compound	case	method	remark	bond length d(As-H) [Å]	As-In bond length (min) [Å]	maximum As–In bond length [Å]
clean InAs(110) surface	surface As atom (bonded to H and 3 In; 0.4 Å below the adsorbate-free surface's top heavy atom) beside the adsorbed product of the step NH3 → NH2* + H* (NH3 dissociates at a bond to H), areal coverage of 0.64 per square nanometer	r2SCAN+rVV10	the product may have lower forms	1.51	2.62	2.77